r2SCAN+rVV10 predicts that WCl₅ on aminated m-HfO₂(001) (3.8 bridging NH₂ and 3.8 bridging OH per nm²) (molecular adsorbate, areal density 0.95 nm⁻²) (remark: partly dissociated, with a bond stretched by over 18%; the surface is metastable, as it has a lower form) has a substrate deformation energy E_def,sub of 2.29 eV, an energy cost of distorting the adsorbate from its free geometry to its adsorbed geometry of 3.57 eV, an interaction energy (E_int) of the distorted fragments, adsorbate and surface of -7.91 eV, an E_ads,nl (nonlocal dispersion part of the adsorption energy) of -0.75 eV, a change in zero-point energy upon adsorption of 0.04 eV and a highest-frequency harmonic mode of the adsorbate of 359 cm-1.
r2SCAN+rVV10 gives TDMAS adsorption on bare Cu(100) (molecular adsorbate, areal density 0.99 nm⁻²) a substrate deformation energy E_def,sub of 0.14 eV, an energy cost of distorting the adsorbate from its free geometry to its adsorbed geometry of 0.65 eV, an interaction energy (E_int) of the distorted fragments, adsorbate and surface of -2.17 eV and an E_ads,nl (nonlocal dispersion part of the adsorption energy) of -0.84 eV.
r2SCAN+rVV10 gives Zr(NMe2)4 adsorbed on bare β-Si3N4(0001) (coverage 0.67 per nm², intact) (remark: partly dissociated, with a bond stretched by over 18%; the surface is metastable, as it has a lower form) a substrate deformation energy E_def,sub of 2.93 eV, an energy cost of distorting the adsorbate from its free geometry to its adsorbed geometry of 4.89 eV, an interaction energy (E_int) of the distorted fragments, adsorbate and surface of -16.64 eV and an E_ads,nl (nonlocal dispersion part of the adsorption energy) of -1.18 eV.
r2SCAN+rVV10 gives InMe3 adsorbed on a free monolayer of MoSe2 (molecular adsorbate, areal density 0.66 nm⁻²) a substrate deformation energy E_def,sub of 0.00 eV, an energy cost of distorting the adsorbate from its free geometry to its adsorbed geometry of 0.04 eV, an interaction energy (E_int) of the distorted fragments, adsorbate and surface of -0.61 eV and an E_ads,nl (nonlocal dispersion part of the adsorption energy) of -0.36 eV.
r2SCAN+rVV10 predicts that EtOH adsorbed on chlorinated α-Al2O3(0001), with 5.1 terminal Cl and 5.1 bridging OH per nm² (coverage 0.73 per nm², intact) has a substrate deformation energy E_def,sub of 0.94 eV, an energy cost of distorting the adsorbate from its free geometry to its adsorbed geometry of 0.13 eV, an interaction energy (E_int) of the distorted fragments, adsorbate and surface of -2.20 eV and an E_ads,nl (nonlocal dispersion part of the adsorption energy) of -0.32 eV.
r2SCAN+rVV10 predicts that C₂H₆ on bare TiN(111) (Ti termination) (molecular adsorbate, areal density 1.08 nm⁻²) (remark: the slab's magnetism is unchecked; the slab's magnetism is probably much exaggerated; at best metastable, as a reacted form is lower in r2SCAN+rVV10) has a substrate deformation energy E_def,sub of 0.03 eV, an energy cost of distorting the adsorbate from its free geometry to its adsorbed geometry of 0.03 eV, an interaction energy (E_int) of the distorted fragments, adsorbate and surface of -0.33 eV and an E_ads,nl (nonlocal dispersion part of the adsorption energy) of -0.20 eV.
r2SCAN+rVV10 predicts that MoCl₅ adsorbed on hydroxylated hexagonal La₂O₃(0001) with 10.0 OH per nm² (molecular adsorbate, areal density 0.83 nm⁻²) (remark: one of several forms of this termination; the surface is metastable, as it has a lower form; a bond of the surface opens) has a substrate deformation energy E_def,sub of 2.82 eV, an energy cost of distorting the adsorbate from its free geometry to its adsorbed geometry of 1.79 eV, an interaction energy (E_int) of the distorted fragments, adsorbate and surface of -9.13 eV, an E_ads,nl (nonlocal dispersion part of the adsorption energy) of -0.56 eV, a change in zero-point energy upon adsorption of 0.02 eV and a highest-frequency harmonic mode of the adsorbate of 834 cm-1.
r2SCAN+rVV10 gives SiF₄ on clean In₀.₅Ga₀.₅As(110) (molecular adsorbate, areal density 0.69 nm⁻²) (remark: the alloy is an ordered stand-in) a substrate deformation energy E_def,sub of 0.01 eV, an energy cost of distorting the adsorbate from its free geometry to its adsorbed geometry of 0.01 eV, an interaction energy (E_int) of the distorted fragments, adsorbate and surface of -0.44 eV, an E_ads,nl (nonlocal dispersion part of the adsorption energy) of -0.20 eV, a change in zero-point energy upon adsorption of 0.01 eV and a highest-frequency harmonic mode of the adsorbate of 1030 cm-1.
r2SCAN+rVV10 gives Pt(MeCp)Me3 adsorbed on Si(111), with one Cl on each top Si atom (molecular adsorbate, areal density 0.87 nm⁻²) a substrate deformation energy E_def,sub of 0.00 eV, an energy cost of distorting the adsorbate from its free geometry to its adsorbed geometry of 0.01 eV, an interaction energy (E_int) of the distorted fragments, adsorbate and surface of -0.48 eV and an E_ads,nl (nonlocal dispersion part of the adsorption energy) of -0.37 eV.
r2SCAN+rVV10 gives acetylacetone (enol) adsorbed on hydroxylated MgO(111), with 13.1 bridging OH per nm² (molecular adsorbate, areal density 1.09 nm⁻²) (remark: at best metastable, as a reacted form is lower in r2SCAN+rVV10) a substrate deformation energy E_def,sub of 0.11 eV, an energy cost of distorting the adsorbate from its free geometry to its adsorbed geometry of 0.02 eV, an interaction energy (E_int) of the distorted fragments, adsorbate and surface of -0.73 eV and an E_ads,nl (nonlocal dispersion part of the adsorption energy) of -0.37 eV.
r2SCAN+rVV10 gives CH₄ on α-quartz SiO₂(0001) with a surface F density of 9.7 nm⁻² (molecular adsorbate, areal density 0.70 nm⁻²) a substrate deformation energy E_def,sub of 0.00 eV, an energy cost of distorting the adsorbate from its free geometry to its adsorbed geometry of 0.00 eV, an interaction energy (E_int) of the distorted fragments, adsorbate and surface of -0.14 eV, an E_ads,nl (nonlocal dispersion part of the adsorption energy) of -0.09 eV, a change in zero-point energy upon adsorption of 0.03 eV and a highest-frequency harmonic mode of the adsorbate of 3151 cm-1.
r2SCAN+rVV10 predicts that Hf(NEtMe)4 adsorbed on fluorinated β-Ga2O3(010), with 2.9 terminal F and 8.7 bridging F per nm² (coverage 0.49 per nm², intact) (remark: the surface is metastable, as it has a lower form; a bond of the surface opens) has a substrate deformation energy E_def,sub of 2.69 eV, an energy cost of distorting the adsorbate from its free geometry to its adsorbed geometry of 2.23 eV, an interaction energy (E_int) of the distorted fragments, adsorbate and surface of -8.76 eV and an E_ads,nl (nonlocal dispersion part of the adsorption energy) of -1.12 eV.
r2SCAN+rVV10 gives SiH3(NMe2) adsorbed on Ge(111), with one H on each top Ge atom (molecular adsorbate, areal density 0.80 nm⁻²) a substrate deformation energy E_def,sub of 0.00 eV, an energy cost of distorting the adsorbate from its free geometry to its adsorbed geometry of 0.02 eV, an interaction energy (E_int) of the distorted fragments, adsorbate and surface of -0.31 eV and an E_ads,nl (nonlocal dispersion part of the adsorption energy) of -0.23 eV.
r2SCAN+rVV10 gives B2H6 adsorbed on fluorinated rutile SnO2(110), with 4.7 terminal F and 4.7 bridging F per nm² (coverage 0.78 per nm², intact) (remark: at best metastable, as a reacted form is lower in r2SCAN+rVV10) a substrate deformation energy E_def,sub of 0.01 eV, an energy cost of distorting the adsorbate from its free geometry to its adsorbed geometry of 0.00 eV, an interaction energy (E_int) of the distorted fragments, adsorbate and surface of -0.29 eV and an E_ads,nl (nonlocal dispersion part of the adsorption energy) of -0.16 eV.
r2SCAN+rVV10 gives RuCp2 adsorbed on bare θ-TaN(0001), ending in Ta (molecular adsorbate, areal density 1.12 nm⁻²) (remark: the program warned about an electronic state; partly dissociated, with a bond stretched by over 18%; the surface is metastable, as it has a lower form) a substrate deformation energy E_def,sub of 0.30 eV, an energy cost of distorting the adsorbate from its free geometry to its adsorbed geometry of 9.61 eV and an interaction energy (E_int) of the distorted fragments, adsorbate and surface of -15.64 eV.
r2SCAN+rVV10 predicts that GaMe3 adsorbed on bare RuO2(110) (coverage 0.85 per nm², intact) (remark: the slab's magnetism is unchecked; the slab's magnetism is probably much exaggerated; at best metastable, as a reacted form is lower in r2SCAN+rVV10) has a substrate deformation energy E_def,sub of 0.38 eV, an energy cost of distorting the adsorbate from its free geometry to its adsorbed geometry of 1.40 eV, an interaction energy (E_int) of the distorted fragments, adsorbate and surface of -3.52 eV and an E_ads,nl (nonlocal dispersion part of the adsorption energy) of -0.61 eV.
r2SCAN+rVV10 predicts that OH adsorbed on GaAs(100)-(2×2), ending in As dimers with one H each (molecular adsorbate, areal density 0.78 nm⁻²) (remark: at best metastable, as a reacted form is lower in r2SCAN+rVV10; a bond of the surface opens) has a substrate deformation energy E_def,sub of 2.73 eV, an energy cost of distorting the adsorbate from its free geometry to its adsorbed geometry of 0.01 eV, an interaction energy (E_int) of the distorted fragments, adsorbate and surface of -5.06 eV, an E_ads,nl (nonlocal dispersion part of the adsorption energy) of -0.05 eV, a change in zero-point energy upon adsorption of 0.13 eV and a highest-frequency harmonic mode of the adsorbate of 3383 cm-1.
r2SCAN+rVV10 gives SiMeCl3 adsorbed on bare monoclinic ZrO2(-111) (molecular adsorbate, areal density 0.75 nm⁻²) (remark: at best metastable, as a reacted form is lower in r2SCAN+rVV10) a substrate deformation energy E_def,sub of 1.00 eV, an energy cost of distorting the adsorbate from its free geometry to its adsorbed geometry of 2.24 eV, an interaction energy (E_int) of the distorted fragments, adsorbate and surface of -4.70 eV and an E_ads,nl (nonlocal dispersion part of the adsorption energy) of -0.50 eV.
r2SCAN+rVV10 gives SiH(NMe2)3 adsorbed on W(110), with half a layer of O in threefold hollows (2×1) (coverage 0.88 per nm², intact) (remark: at best metastable, as a reacted form is lower in r2SCAN+rVV10) a substrate deformation energy E_def,sub of 0.73 eV, an energy cost of distorting the adsorbate from its free geometry to its adsorbed geometry of 2.90 eV, an interaction energy (E_int) of the distorted fragments, adsorbate and surface of -4.97 eV and an E_ads,nl (nonlocal dispersion part of the adsorption energy) of -1.10 eV.
r2SCAN+rVV10 predicts that pyridine adsorbed on bare tetragonal W2N(001), of the β-Mo2N type (molecular adsorbate, areal density 0.68 nm⁻²) (remark: the surface is metastable, as it has a lower form) has a substrate deformation energy E_def,sub of 0.66 eV, an energy cost of distorting the adsorbate from its free geometry to its adsorbed geometry of 2.07 eV, an interaction energy (E_int) of the distorted fragments, adsorbate and surface of -6.64 eV and an E_ads,nl (nonlocal dispersion part of the adsorption energy) of -0.65 eV.
r2SCAN+rVV10 predicts that SiHCl₃ on GaN(0001), top Ga atoms three-quarters NH₂-terminated and one-quarter NH₃-terminated (molecular adsorbate, areal density 0.95 nm⁻²) (remark: the slab has an unscreened polarization field) has a substrate deformation energy E_def,sub of 0.00 eV, an energy cost of distorting the adsorbate from its free geometry to its adsorbed geometry of 0.00 eV, an interaction energy (E_int) of the distorted fragments, adsorbate and surface of -0.40 eV, an E_ads,nl (nonlocal dispersion part of the adsorption energy) of -0.27 eV, a change in zero-point energy upon adsorption of 0.01 eV and a highest-frequency harmonic mode of the adsorbate of 2301 cm-1.
r2SCAN+rVV10 predicts that W(CO)₆ on clean Si₀.₅Ge₀.₅(100), p(2×2) reconstruction with asymmetric (buckled) dimers (molecular adsorbate, areal density 0.82 nm⁻²) (remark: one random arrangement of the alloy) has a substrate deformation energy E_def,sub of 0.01 eV, an energy cost of distorting the adsorbate from its free geometry to its adsorbed geometry of 0.01 eV, an interaction energy (E_int) of the distorted fragments, adsorbate and surface of -0.54 eV and an E_ads,nl (nonlocal dispersion part of the adsorption energy) of -0.39 eV.
r2SCAN+rVV10 predicts that ethanethiol on the clean Au(111) surface (molecular adsorbate, areal density 0.86 nm⁻²) (remark: the real surface's reconstruction is left out) has a substrate deformation energy E_def,sub of 0.04 eV, an energy cost of distorting the adsorbate from its free geometry to its adsorbed geometry of 0.03 eV, an interaction energy (E_int) of the distorted fragments, adsorbate and surface of -0.97 eV and an E_ads,nl (nonlocal dispersion part of the adsorption energy) of -0.38 eV.
r2SCAN+rVV10 predicts that SiHMe3 adsorbed on fluorinated anatase TiO2(101), with 5.2 terminal F and 5.2 bridging F per nm² (molecular adsorbate, areal density 0.86 nm⁻²) (remark: at best metastable, as a reacted form is lower in r2SCAN+rVV10) has a substrate deformation energy E_def,sub of 0.03 eV, an energy cost of distorting the adsorbate from its free geometry to its adsorbed geometry of 0.01 eV, an interaction energy (E_int) of the distorted fragments, adsorbate and surface of -0.42 eV and an E_ads,nl (nonlocal dispersion part of the adsorption energy) of -0.28 eV.